Simulation summary

Calculations on the surface reaction CH2C(O)CHCC(C)CC* + O* ⟶ CHC(O)CHCC(C)CC* + OH* on the Ru(10-11) slab with r²SCAN+rVV10//rev-vdW-DF2 (remark: not checked against measurements) yield a reaction energy (each species adsorbed separately) of 0.42 eV.

With rev-vdW-DF2, we obtain for the reaction Ir(CH2CHCH2)(CO)3* → Ir(CH2CCH2)(CO)3* + H* on Ir(211) (remark: this method puts whole depositions too far uphill) a reaction energy (each species adsorbed separately) of -1.12 eV.

Calculations on the reaction RuO4 → RuO3* + O* on Mo(110) + (2×1)-O(3-fold hollow) at θ = 1/2 (A = 1.12 nm² per cell) with rev-vdW-DF2//r²SCAN+rVV10 (remark: not checked against measurements; other bonds change too) yield a reaction energy (from the separated reactants to the adsorbed products) of -6.06 eV.

Calculations on the reaction [C4H9S]* + Hf(OtBu)4 → OtBu* + [C4H9S]Hf(OtBu)3* (Hf(OtBu)4 = tetrakis(tert-butoxo)hafnium) at a full inhibitor layer of butanethiol (bound by BuSH → C4H9S* + ½ H2; 6.1 per nm²) on bare Cu(111) (1.48 nm² cell) with r²SCAN+rVV10 (remark: not checked against measurements; a product has no bond to the surface, and might desorb; a surface atom is drawn up, over an unknown barrier) yield a reaction energy (from the separated reactants to the adsorbed products) of 2.54 eV and a reaction energy (from the separated reactants to the separated products) of 4.81 eV.

With HSE06-D3(BJ)//r²SCAN+rVV10, we obtain for the reaction [C6H13S]* + HfCl4 → Cl* + [C6H13S]HfCl3 at a full inhibitor layer of hexanethiol (bound by HexSH + OH* → C6H13S* + H2O; 4.2 per nm²) on amorphous HfO2 with 6.7 OH per nm² (1.19 nm² cell) (remark: not checked against measurements; one patch of a glass that a learned potential made; other bonds change too; the separated products may be too high) a reaction energy (from the separated reactants to the separated products) of 0.38 eV.

Calculations on the reaction CH3* + H* → CH4(g) (recombinative desorption) at two neighbouring rebonded atoms at a step's foot (Ge-CH3 and Ge-H) on otherwise H-saturated Si(001)(2×1) containing rebonded SB steps (A = 4.73 nm² per surface cell) with HSE06-D3(BJ)//r²SCAN+rVV10 (remark: not checked against measurements; a state with two lone dangling bonds may have a lower, spin-polarized form) yield a reaction energy (to the separated products) of 1.38 eV, a reaction energy (to the adsorbed products, before desorption) of 1.21 eV and a desorption energy of the gaseous product of 0.17 eV.

With rev-vdW-DF2, we obtain for CH3CHC(O)CHCHCHCH* dissociation to CH3CHC(O)CHCHCHC* + H* at the (111) surface of rhodium (remark: not checked against measurements) a reaction energy (each species adsorbed separately) of -0.10 eV.

With HSE06-D3(BJ)//r²SCAN+rVV10, we obtain for the etch step (*Si)2(*SiCl)Si• + HCl(g) → (*Si)2(*SiCl)SiCl + H(g) (the dangling bond taking Cl from HCl) on Si(100)-(2×1), with one Cl on each dimer atom (1.18 nm² cell) (remark: not checked against measurements) a reaction energy (from the separated reactants to the separated products) of 0.33 eV.

Calculations on the surface reaction AlH3Cl(ads) + WCl4(ads) → WHCl4(ads) + AlH2Cl(ads) on W(110) with r²SCAN+rVV10//rev-vdW-DF2 (remark: this method puts whole depositions too far uphill) yield a reaction energy (each species adsorbed separately) of 0.14 eV.

Calculations on RhH(PF3)* ⟶ Rh(PF3)* + H* at the Si-terminated (011) facet of RhSi (MnP structure type, lattice constants b < a < c) with r²SCAN+rVV10//rev-vdW-DF2 (remark: this method puts whole depositions too far uphill) yield a reaction energy (each species adsorbed separately) of 0.20 eV.

With rev-vdW-DF2, we obtain for the Langmuir–Hinshelwood step Cl* + Si3H8* → SiH3SiH2SiH2* + HCl* over silicon-terminated C49-TiSi2(021) (a < c < b cell) (remark: not checked against measurements; an adsorbate has partly split) a reaction energy (each species adsorbed separately) of 0.91 eV.

Calculations on Al(CH2CHCH2)* → Al* + CH2CHCH2* on the Al/Rh-terminated RhAl(110) surface with optB88-vdW//rev-vdW-DF2 (remark: this method puts whole depositions too far uphill) yield a reaction energy (each species adsorbed separately) of 0.08 eV.